{"compound": "a C dangling bond (backed by three C, a C on a Si site of the top layer) near the interface of SiO2 on the polar faces of 4H-SiC (model 4)", "system": "0.9 Å into the 4H-SiC from interface 1, the Si face, (0001), of 4H-SiC against SiO2, total charge +1, reaction: C-H → bare C + H in a nearby bond", "method": "r2SCAN meta-GGA", "remark": "one path at one site in one model; the bonds that change differ from those named; only H's modes are counted; the same calculation in HSE06 missed its lab check", "forward-barrier shift from zero-point motion with hydrogen [eV]": -0.134, "ZPE(TS) − ZPE(initial state), D isotope [eV]": -0.095, "ZPVE correction to the reverse reaction barrier with H [eV]": -0.073, "zero-point vibrational energy correction to the reverse activation barrier, deuterium isotope [eV]": -0.052, "change in reaction energy due to zero-point energy, for hydrogen [eV]": -0.061, "ZPE correction to ΔE_rxn with D in place of H [eV]": -0.043}